TaS2, nanosheet by DFT (LDA) => vacuum work function 5.25 eV
SnVS4, sheet by DFT-PBEsol => vacuum work function 5.94 eV
ScVTe10, nanosheet, isotropic in-plane strain of +0.8% by DFT-PBE (remark: doubtful) => vacuum work function 4.82 eV
ReSSe, sheet by DFT-PBEsol => vacuum work function 4.42 eV
TaMoSe4, nanosheet by DFT (LDA) => vacuum work function 5.66 eV
NbTe2, nanosheet, isotropic in-plane strain of -1.2% by DFT-PBE => vacuum work function 4.99 eV
GeSb2Se4, nanosheet by PBE+SOC (remark: doubtful) => vacuum work function 4.79 eV
TaW2S5Se, nanosheet by DFT-PBE (remark: doubtful) => vacuum work function 5.51 eV
VSnS2Se2, nanosheet by WC (remark: doubtful) => vacuum work function 5.39 eV
WAsBr, nanosheet by DFT-r2SCAN => vacuum work function 4.49 eV
Nb2Se2STe, sheet by rSCAN (remark: doubtful) => vacuum work function 5.42 eV
TaSe2, nanosheet by DFT-PBE => vacuum work function 4.65 eV
LiGaTe2, sheet by DFT-PBEsol (remark: doubtful) => vacuum work function 5.24 eV
TiSnSSe3, sheet, +2% uniaxial strain along a shortest lattice vector by DFT-r2SCAN => vacuum work function 6.11 eV
WReSSe3, nanosheet, isotropic in-plane strain of +3% by DFT-PBEsol (remark: doubtful) => vacuum work function 4.17 eV
Zr2VSe6, nanosheet by BLYP => vacuum work function 5.18 eV
HfZrSe10, sheet by DFT (LDA) => vacuum work function 5.16 eV
CuCl2, nanosheet by DFT-PBE => vacuum work function 6.47 eV
TaSnS4, nanosheet, isotropic in-plane strain of +2% by DFT-r2SCAN => vacuum work function 5.64 eV
HfZrSn2Te8, nanosheet, isotropic in-plane strain of +0.75% by DFT (LDA) => vacuum work function 5.37 eV
MoHfS4, sheet, on the lattice of MoReS4 by DFT-r2SCAN => vacuum work function 6.20 eV